When Sb at the Al position in aluminum nitride (AlN) (N_defect = 1E+20 cm-3, zero defect charge) is calculated with HSE06 (partly with r²SCAN force constants) + T-matrix and Boltzmann transport (remark: the same calculation in r2SCAN missed its lab check), the mean rate of pure mass-difference scattering of phonons by defects at 2 THz is 2.1 ns⁻¹, the mean rate of pure mass-difference scattering of phonons by defects at 3 THz is 19 ns⁻¹, the mean rate of pure mass-difference scattering of phonons by defects at 4 THz is 180 ns⁻¹, the mean rate of pure mass-difference scattering of phonons by defects at 6 THz is 140 ns⁻¹, the mean rate of pure mass-difference scattering of phonons by defects at 8 THz is 59 ns⁻¹ and the mean rate of pure mass-difference scattering of phonons by defects at 12 THz is 70 ns⁻¹.
We ran r²SCAN + T-matrix and Boltzmann transport on Er at the Ga position in indium gallium zinc oxide (ZnInGaO4) (space group R3m) (ordered structure, neutral charge state, defect concentration 1×10²⁰ cm⁻³) (remark: this method missed its lab check; the real, disordered material conducts heat much less well) and found that its mean rate of pure mass-difference scattering of phonons by defects at 0.5 THz is 0.011 ns⁻¹, its mean rate of pure mass-difference scattering of phonons by defects at 1 THz is 0.20 ns⁻¹, its mean rate of pure mass-difference scattering of phonons by defects at 1.5 THz is 1.2 ns⁻¹, its mean rate of pure mass-difference scattering of phonons by defects at 2 THz is 4.8 ns⁻¹, its mean rate of pure mass-difference scattering of phonons by defects at 3 THz is 11 ns⁻¹ and its mean rate of pure mass-difference scattering of phonons by defects at 4 THz is 45 ns⁻¹.
We ran r²SCAN + T-matrix and Boltzmann transport on Ta on Al's site in alpha-Al2O3 (space group R-3c) (charge +2, no free-carrier scattering, 1e20 defects/cm³) (remark: this method missed its lab check on dopants that give free carriers) and found that its mean rate of pure mass-difference scattering of phonons by defects at 2 THz is 4.0 ns⁻¹, its mean rate of pure mass-difference scattering of phonons by defects at 3 THz is 61 ns⁻¹, its mean rate of pure mass-difference scattering of phonons by defects at 4 THz is 560 ns⁻¹, its mean rate of pure mass-difference scattering of phonons by defects at 6 THz is 88 ns⁻¹, its mean rate of pure mass-difference scattering of phonons by defects at 8 THz is 70 ns⁻¹ and its mean rate of pure mass-difference scattering of phonons by defects at 12 THz is 43 ns⁻¹.
When Ba at the Si position in 4H-silicon carbide (space group P63mc) (4H phase, silicon k position, q = -2, 1×10²⁶ defects/m³, no scattering by free electrons or holes) is calculated with PBEsol (partly with r²SCAN force constants) + T-matrix and Boltzmann transport (remark: the same calculation in r2SCAN missed its lab check on dopants that give free carriers; from a small supercell, whose images affect the defect strongly), the mean rate of pure mass-difference scattering of phonons by defects at 2 THz is 1.8 ns⁻¹, the mean rate of pure mass-difference scattering of phonons by defects at 3 THz is 16 ns⁻¹, the mean rate of pure mass-difference scattering of phonons by defects at 4 THz is 170 ns⁻¹, the mean rate of pure mass-difference scattering of phonons by defects at 6 THz is 170 ns⁻¹, the mean rate of pure mass-difference scattering of phonons by defects at 8 THz is 64 ns⁻¹ and the mean rate of pure mass-difference scattering of phonons by defects at 12 THz is 65 ns⁻¹.
We ran r²SCAN + T-matrix and Boltzmann transport on Y at the In position in indium arsenide (InAs) (N_defect = 1E+20 cm-3, zero defect charge) (remark: this method missed its lab check; the host's gap nearly or wholly closes in this functional) and found that its mean rate of pure mass-difference scattering of phonons by defects at 0.5 THz is 0.0033 ns⁻¹, its mean rate of pure mass-difference scattering of phonons by defects at 1 THz is 0.088 ns⁻¹, its mean rate of pure mass-difference scattering of phonons by defects at 1.5 THz is 1.7 ns⁻¹ and its mean rate of pure mass-difference scattering of phonons by defects at 2 THz is 3.3 ns⁻¹.
When Nb on Ga's site in β-Ga2O3 (space group C2/m) (octahedral Ga site, charge +2, no free-carrier scattering, 1e20 defects/cm³) is calculated with r²SCAN + T-matrix and Boltzmann transport (remark: this method missed its lab check on dopants that give free carriers; the longest shear waves are probably too slow), the mean rate of pure mass-difference scattering of phonons by defects at 1 THz is 0.0092 ns⁻¹.
We ran r²SCAN + T-matrix and Boltzmann transport on F at the N position in boron nitride (BN) (space group F-43m) (N_defect = 1E+20 cm-3, zero defect charge) (remark: this method missed its lab check; rough, as a distortion around the defect is nearly unstable) and found that its mean rate of pure mass-difference scattering of phonons by defects at 3 THz is 0.0036 ns⁻¹, its mean rate of pure mass-difference scattering of phonons by defects at 4 THz is 0.012 ns⁻¹, its mean rate of pure mass-difference scattering of phonons by defects at 6 THz is 0.065 ns⁻¹, its mean rate of pure mass-difference scattering of phonons by defects at 8 THz is 0.23 ns⁻¹, its mean rate of pure mass-difference scattering of phonons by defects at 12 THz is 1.8 ns⁻¹ and its mean rate of pure mass-difference scattering of phonons by defects at 16 THz is 9.0 ns⁻¹.
When Sn at the Zn position in zinc oxide (ZnO) (charge state +2, free-carrier scattering neglected, defect concentration 1 × 10²⁰ cm⁻³) is calculated with r²SCAN + T-matrix and Boltzmann transport (remark: this method missed its lab check on dopants that give free carriers; the change in the bonds probably reaches beyond the atoms calculated; the longest shear waves are probably too slow), the mean rate of pure mass-difference scattering of phonons by defects at 0.5 THz is 0.0085 ns⁻¹ and the mean rate of pure mass-difference scattering of phonons by defects at 1 THz is 0.14 ns⁻¹.